DFT results

crystal, symmetry, theory, remark, result
monoclinic ordered Hg0.5Zn0.5S, "Cm, No. 8", HSE06 + SOC, -, intrinsic thermopower at 900 K with a scattering rate proportional to the density of states -846 μV/K
monoclinic ordered GeSe0.8S0.2, "C2/m, No. 12", HSE06 + SOC, -, intrinsic thermopower at 300 K with a scattering rate proportional to the density of states 258 μV/K; intrinsic thermopower at 600 K with a scattering rate proportional to the density of states 161 μV/K; intrinsic thermopower at 900 K with a scattering rate proportional to the density of states 122 μV/K
orthorhombic AgYBaTeSe2, "Cmcm, No. 63", HSE06 + SOC, -, intrinsic thermopower at 900 K with a scattering rate proportional to the density of states 105 μV/K
tetragonal perovskite TaSrO2N, -, r²SCAN + SOC, "The undoped crystal's own electrons and holes change the coefficient by 10 μV/K or more up to 10¹⁸ per cm³ at 900 K, and the second set's often at heavier doping and lower temperature too. Those values hang on the gap, and on giving electrons and holes the same relaxation time. r2SCAN usually makes a gap too narrow. HSE06 gives these bands a gap of 1.94 eV", intrinsic thermopower at 600 K with a scattering rate proportional to the density of states 110 μV/K; intrinsic thermopower at 900 K with a scattering rate proportional to the density of states 95 μV/K
orthorhombic CuLaBaTeS2, "Cmcm, No. 63", HSE06 + SOC, -, intrinsic thermopower at 900 K with a scattering rate proportional to the density of states -412 μV/K
BaSr3Sb2O, I4mm, r²SCAN + SOC, "The undoped crystal's own electrons and holes change the coefficient by 10 μV/K or more up to 10¹⁸ per cm³ at 900 K, and the second set's often at heavier doping and lower temperature too. Those values hang on the gap, and on giving electrons and holes the same relaxation time. r2SCAN usually makes a gap too narrow. HSE06 gives these bands a gap of 1.13 eV", intrinsic thermopower at 600 K with a scattering rate proportional to the density of states -509 μV/K; intrinsic thermopower at 900 K with a scattering rate proportional to the density of states -378 μV/K
orthorhombic InI, "Cmcm, No. 63", r²SCAN + SOC, -, intrinsic thermopower at 600 K with a scattering rate proportional to the density of states -302 μV/K; intrinsic thermopower at 900 K with a scattering rate proportional to the density of states -247 μV/K
AgCdAlTe3, Cm, HSE06 + SOC, -, intrinsic thermopower at 600 K with a scattering rate proportional to the density of states -995 μV/K; intrinsic thermopower at 900 K with a scattering rate proportional to the density of states -660 μV/K